When the initial uptake of bis(ethylcyclopentadienyl)ruthenium after the inhibitor aniline (100 Pa; a full layer wherever it stays) on bare W(110) versus methylated amorphous SiO2 (a model of SiOCH), with 2.8 Si-CH3 and 1.4 OH per nm² (precursor at 10 Pa) is calculated with transition-state theory on rev-vdW-DF2//r2SCAN+rVV10 (no better than guessing on published processes) (remark: this method missed its lab check on sticking probabilities; first steps on ideal surfaces, not a film's selectivity; one patch of a glass that a learned potential made; the slab may have a lower form; this approach missed its lab check on selectivity; uptake on SiOCH is rough; uptake on W(110) may be too high), the orders of magnitude by which uptake on W(110) is faster than on SiOCH at 250 °C is 17.2 and the orders of magnitude by which uptake on W(110) is faster than on SiOCH at 350 °C is 13.7.